We ran r²SCAN on CsRb5Au2Br4 [C2/m, monoclinic] ((001) in-plane biaxial strain of -0.5%) (remark: without LO-TO splitting) and found that its ω_max(Γ) is 91 cm⁻¹. When In4GaAs3Sb2 [R3m, rhombohedral] (+1.5% equibiaxial strain in (11-20), other strain components zero) is calculated with PET-OMAD-S (machine-learned potential) (remark: without LO-TO splitting), the ω_max(Γ) is 210 cm⁻¹. When rutile NbO2 [P42/mnm, tetragonal] (using the MoO2 cell parameters) is calculated with GGA-PBEsol (remark: without LO-TO splitting), the ω_max(Γ) is 679 cm⁻¹. We ran PET-OMat-S (machine-learned potential) on MgSm2Y [P4mm, tetragonal] (remark: without LO-TO splitting) and found that its ω_max(Γ) is 200 cm⁻¹. We ran r2SCAN+D4 on CuBC4N4 [P-43m, cubic] (remark: without LO-TO splitting) and found that its ω_max(Γ) is 2320 cm⁻¹. We ran HSE on TiIrP [F-43m, cubic] (at p = 2 GPa) (remark: without LO-TO splitting) and found that its ω_max(Γ) is 308 cm⁻¹. When MgYAlSi2 [P3m1, trigonal] is calculated with HSE (remark: without LO-TO splitting), the ω_max(Γ) is 370 cm⁻¹. When MgZnO2 [C2/m] (at 2.5 GPa) is calculated with GGA-PBEsol (remark: without LO-TO splitting), the ω_max(Γ) is 543 cm⁻¹.